DFT results

compound & symmetry & system & method & remark & result \\
\hline
RbBe2P3O10 & C2/c & Ga on Be's site & HSE06 hybrid DFT & - & (+/-) defect level above the top of the valence band 5.19 eV; (+/-) defect level below the bottom of the conduction band 2.41 eV \\
cubic Y$_{2}$O$_{3}$ & - & Al$_\text{Y}$-V$_\text{O}$ & PBE0 & - & pair binding energy for (Al$_\text{Y}$-V$_\text{O}$)$^{2+}$ from Al$_\text{Y}^{0}$ + V$_\text{O}^{2+}$ (positive means attraction) 1.18 eV; pair binding energy for (Al$_\text{Y}$-V$_\text{O}$)$^{+}$ from Al$_\text{Y}^{0}$ + V$_\text{O}^{+}$ (positive means attraction) 0.67 eV; pair binding energy for (Al$_\text{Y}$-V$_\text{O}$)$^{0}$ from Al$_\text{Y}^{0}$ + V$_\text{O}^{0}$ (positive means attraction) 0.41 eV; pair binding energy for (Al$_\text{Y}$-V$_\text{O}$)$^{-}$ from Al$_\text{Y}^{-}$ + V$_\text{O}^{0}$ (positive means attraction) 0.57 eV; pair binding energy for (Al$_\text{Y}$-V$_\text{O}$)$^{2-}$ from Al$_\text{Y}^{-}$ + V$_\text{O}^{-}$ (positive means attraction) 0.64 eV \\
θ-Al$_{2}$Cu & I4/mcm & dilute Mo impurity & r2SCAN meta-GGA & it replaces Al & solution energy referenced to the solute chemical potential at saturation 2.25 eV; change in volume on solute incorporation -1.9 Å³ per solute atom \\
triclinic ZrHf$_{3}$O$_{8}$ & P1 & V$_\text{O}$, 1a (0.34, 0.64, 0.6), allowed μ$_{i}$ giving the lowest defect ΔH$_{f}$ & r2SCAN with HSE06 band edges & further charges may be stable & energy of formation for net charge +2 with the electron chemical potential at the VBM -6.25 eV; energy of formation for net charge +1 with the electron chemical potential at the VBM -2.73 eV; energy of formation for net charge 0 with the electron chemical potential at the VBM 1.32 eV \\
Be2SnSiAs4 & I-4 & Si on Sn's site, in the growth that favours it most & r2SCAN with HSE06 band edges & - & formation energy ΔE$_{f}$ with the Fermi level at the center of the bandgap 0.03 eV \\
tetragonal Zn$_{5}$SeS$_{4}$ & I-4m2 & - & r2SCAN meta-GGA & - & Zn–S nearest-neighbor distance 2.34 angstrom; Zn–Se nearest-neighbor distance 2.43 angstrom \\
NbO-type MoN (100) surface & - & terminated by Mo$_{2}$N over MoN$_{2}$ and, on the other side, terminated by MoN$_{2}$ over Mo$_{2}$N & r2SCAN meta-GGA & - & average surface energy 1.79 J m-2; directionally averaged mean tensile surface stress f 3.9 N/m \\
orthorhombic Nb$_{3}$AgO$_{8}$ & Ibam & F$_\text{O}$, 8j, frac. coords. 0.01 0.17 0 & r2SCAN with HSE06 band edges & further charges may be stable & number of unpaired electrons in the +1 charge state 0.00; number of unpaired electrons in the 0 charge state 1 \\
tetragonal RhCeSi$_{3}$ (001) surface & I4mm & terminated by Ce over Si & r2SCAN meta-GGA & - & WF 2.5 eV \\
monoclinic Zn$_{2}$P$_{2}$S$_{6}$ & C2/m & V$_\text{P}$ & HSE06 hybrid DFT & - & (+/0) defect level above the top of the valence band 1.89 eV; (+/0) defect level below the bottom of the conduction band 1.29 eV; (0/-) defect level above the top of the valence band 1.91 eV; (0/-) defect level below the bottom of the conduction band 1.27 eV; (-/3-) defect level above the top of the valence band 2.12 eV; (-/3-) defect level below the bottom of the conduction band 1.05 eV \\
orthorhombic GaZr$_{5}$ (110) surface & Cmmm & terminated by half a layer of Zr over Zr and Zr & r2SCAN meta-GGA & - & WF 3.5 eV \\
triclinic TiCuPSe$_{5}$ & P-1 & Cu$_\text{i}$, under the most favorable growth conditions for the defect & r2SCAN+rVV10 with HSE06 band edges & - & energy of formation for net charge +1 with the electron chemical potential at the VBM 0.01 eV; energy of formation for net charge 0 with the electron chemical potential at the VBM 0.54 eV \\
rhombohedral TaAgO$_{3}$ & R-3c & Ta$_\text{i}$, reservoirs: phases into which the host would decompose & r2SCAN with HSE06 band edges & - & formation energy ΔE$_{f}$ with the Fermi level at the center of the bandgap 6.34 eV \\
NiO & Fm-3m & (110) surface, ending in NiO over NiO & r2SCAN+U & - & local moment on the nickel atoms nearest the surface 1.59 Bohr magnetons \\
monoclinic ZrHfO$_{4}$ & Pc & Al$_\text{Zr}$-Sc$_\text{Hf}$, ordered mixed crystal & HSE06 hybrid DFT & the host may rearrange around Al_Zr–Sc_Hf(0); Al_Zr–Sc_Hf can rearrange into a lower defect & pair binding energy for neutral defects (positive means attraction) 1.20 eV \\
tetragonal AlHfSc$_{2}$ & P4/mmm & - & r2SCAN meta-GGA & - & magnetic moment per atom 0.4 μB/atom \\